Q: What does r2SCAN+rVV10 give for the band of the umbrella of SiH3 bonded to O (mixed with the O-Si stretch of SiH3 bonded to O; the lower in wavenumber of 2 such; one mode per cell) at the reacting site after the step Hf-O-H* + SiH3(NiPr2) → Hf-O-SiH3* + HNiPr2 (earlier: HfCl4 binds at O-H and loses Cl as HCl, then H2O replaces the grafted group's Cl with OH, releasing HCl (three times)) on α-cristobalite SiO2(101) with 4.9 single silanols per nm² (1.6 nm² cell) (remark: the product may have lower forms)?
A: The share of the named motion in the band is 62 %.